First-principles data

Crystal & Space group & Case & Method & Remark & Result \\
\hline
Ni3CoSi8 & Pm-3m & - & GFN1-xTB (tight binding) & - & V/N 15 Å³ per atom \\
BiSe2 & P63/mmc & - & vdW-DF-cx & doubtful: it includes the strain energy of another functional's geometry & ΔE (vs. C2/m phase) 244.0 meV per atom \\
smithsonite (ZnCO3) & R-3c & -3% biaxial strain in the (10-10) plane & PBEsol & - & calculated band gap E_g 3.6 eV \\
SnHfSiO6 & P1 & - & PBE & doubtful: it includes the strain energy of another functional's geometry & formation energy -2.4 eV atom⁻¹ \\